DFT results

Calculations on Ti3PdAl2 (Cmmm) with EAM (force field) (remark: doubtful: it relaxed to a cell whose proportions differ from the given one's by over 8%) yield a lowest zone-centre optic mode frequency (negative when imaginary) of 118.6 cm⁻¹.
Calculations on MgBeZnTe3 (P3m1) with MACE-MPA-0 (machine-learned potential) (remark: without LO-TO splitting) yield a top zone-centre optical mode of 463 cm⁻¹.
With PBEsol+D3, we obtain for Ag2ZnIn2S5 (silver zinc indium sulfide) (Cm, monoclinic) (remark: doubtful: it includes the strain energy of another functional's geometry) a heat of formation of -0.6 eV atom⁻¹.
With LDA, we obtain for a neutral vacancy on the Al sublattice in Y4AlSe2 (yttrium aluminum selenide) (P2_1/m, monoclinic) (28 atoms per supercell) a density of states within about 0.4 eV of the Fermi energy of 0.780 states/eV per atom.
Calculations on the (0001) surface of RhCu3Ga3 (P63/m) (8.2 Å film) with HSE06 yield a density of states within about 0.2 eV of the Fermi energy of 0.244 states/eV per atom.
Calculations on ScZn2BiO6 (R3) with r2SCAN yield an a-axis lattice constant of 5.319 angstrom and a cell parameter along the c axis of 14.28 angstrom.
With PBEsol, we obtain for Hf2FeIr2CuGa2 (P-4m2) (remark: doubtful: the k-mesh, or the interpolation on it, may be too coarse) an a-axis lattice constant of 4.326 angstrom and a cell parameter along the c axis of 6.293 angstrom.
Calculations on a neutral Au antisite on the Mn site in Mn-Au-Cu-Al compound MnAuCuAl (F-43m, cubic) (32-atom supercell, referenced to the pure elements) with r2SCAN yield an E_f of 0.7 eV.
Calculations on substitutional Te on the Se site (3-fold site) in Se2Cl (C2/m, monoclinic) (sublattice concentration 1/24) with LDA yield a computed width of the largest electronic gap close to E_F of 0.569 eV and a computed HOMO-LUMO energy gap ΔE_HL of 0.569 eV.
Calculations on PuBi (Fm-3m) with BEEF-vdW (remark: not the ground state) yield a net spin moment of 2.5 μB/atom.
Calculations on the Ta-Mo compound Ta5Mo3 (P4/mmm, tetragonal) with PBEsol yield a c33 of 360.9 GPa, a c44 of 43.94 GPa, a Poisson's ratio (Voigt–Reuss–Hill average) of 0.372, a longitudinal sound speed in the polycrystalline material of 4.651 km/s, a transverse wave speed c_T in a polycrystalline solid of 2.098 km/s and a Debye temperature from elastic wave velocities of 276.1 K.
Calculations on In2MnMoO6 (indium manganese molybdenum oxide) (R3, rhombohedral) with PET-OMat-S (machine-learned potential) yield a shear modulus (VRH average) of 41.40 GPa, a Young's modulus E in the Hill approximation of 113.2 GPa, a c11 of 225.5 GPa, a c12 of 142.5 GPa, a c13 of 96.81 GPa and a c33 of 176.2 GPa.
With PBEsol, we obtain for a neutral vacancy on the Ti sublattice in Ti-Co compound Ti2Co (I4/mcm, tetragonal) (24-site supercell, μ_Co at the Co-rich limit) an E_f of 1.9 eV.
Calculations on a neutral vacancy on the Ga sublattice in Zr-Pt-Ga compound Zr2PtGa3 (P6_3/mmc, hexagonal) (36 atoms per supercell) with r2SCAN yield a density of states within about 0.4 eV of the Fermi energy of 0.769 states/eV per atom.
Calculations on substitutional Hg on the In site in Mg-Pt-In compound MgPt2In (P4/mmm, tetragonal) (sublattice concentration 1/8) with r2SCAN yield a substitution energy E_sub of 0.7 eV.
Calculations on a neutral La antisite on the Ca site in CaLaN4 (calcium lanthanum nitride) (C2, monoclinic) (24-atom supercell, referenced to the pure elements) with r2SCAN+SOC (remark: doubtful: it includes the strain energy of another functional's geometry) yield an E_f of -1.2 eV.